DFT results

crystal	symmetry	theory	density of states within about 0.4 eV of the Fermi energy [states/eV per atom]
MoSiC2	P-4m2, #115	TPSS	0.651